Calculated properties

compound; space group; system; method; remark; surface energy σ [J m⁻²]
Cs2 F6 Ir1 K1 (1 1 0); Fm-3m; 9.6 Å thick film; DFT (PBEsol); -; 0.4
Ag7Cu2; P-1; (100) surface, 9.3 Å film; DFT-LDA; doubtful: it includes the strain energy of another functional's geometry; 1.6
CoNi3Cu2; Pmn21; (100) surface, 6.2 Å film; DFT (PBEsol); -; 2.5
Co2AlSi2; P-3m1; (10-10) surface, 13.5 Å film; HSE06 hybrid DFT; doubtful: it includes the strain energy of another functional's geometry; 2.5
Mn2 Zn1 Zr3 (1 1 0); P4/mmm; 9.0 Å thick film; DFT-LDA; doubtful: it includes the strain energy of another functional's geometry; 2.1
Pt5Ag4; I4/mmm; (110) surface, 12.0 Å film; r2SCAN meta-GGA; -; 1.4
Al1 Ca1 Pt1 (0 1 0); Pbcm; 15.1 Å thick film; DFT (PBEsol); -; 1.4
La2CoNiO6; R-3; (11-20) surface, 8.1 Å film; MACE-MPA-0 (machine-learned potential); -; 0.8
NbMo6; R-3; (10-10) surface, 3.4 Å film; r2SCAN meta-GGA; -; 3.1
HfNiGe2; Pmn21; (100) surface, 5.8 Å film; DFT (PBEsol); -; 1.5
Ag1 Cu1 Sb1 (1 0 0); P4/nmm; 12.5 Å thick film; vdW-DF3-opt2; -; 0.8
Au1 Hf1 N1 (11-20); R-3m; 10.5 Å thick film; SevenNet-l3i5 (machine-learned potential); -; 1.1
Ca1 Ni3 Sb2 (1 0 0); C2/m; 21.3 Å thick film; r2SCAN meta-GGA; -; 1.1
Nb4GaSb2; I4/mcm; (101) surface, 11.2 Å film; PET-OMat-S (machine-learned potential); -; 1.5
Ga2 Ir2 La1 (1 0 0); P4/nmm; 8.5 Å thick film; r2SCAN+rVV10; doubtful: it includes the strain energy of another functional's geometry; 1.7
AgAl; Fd-3m; (001) surface, 6.0 Å film; DFT (PBEsol); -; 1.2
Gd1 S2 (0 0 1); P21/c; 3.9 Å thick film; DFT (PBEsol); -; 0.6
Hf1 Mg1 Ni1 Zn1 (1 1 0); F-43m; 11.1 Å thick film; DFT-LDA; doubtful: it includes the strain energy of another functional's geometry; 1.7
Ge1 Th2 (1 0 1); I4/mcm; 11.6 Å thick film; DFT (PBEsol); -; 1.5
Ir2 Sn1 Sr2 (0 1 0); C2/c; 9.1 Å thick film; PET-OMAD-S (machine-learned potential); -; 1.0
Ag4 Au1 (1 1 0); I4/mmm; 4.1 Å thick film; PET-OMat-S (machine-learned potential); -; 0.8
Ca1 F3 Rb1 (1 0 1); P4/mbm; 14.5 Å thick film; SCAN+rVV10; doubtful: it includes the strain energy of another functional's geometry; 0.8
Pt2CuIn4; R-3m; (10-11) surface, 11.0 Å film; r2SCAN meta-GGA; -; 0.8
Co2 Fe2 Mn3 (11-20); R-3m; 4.8 Å thick film; MEAM (force field); -; 1.8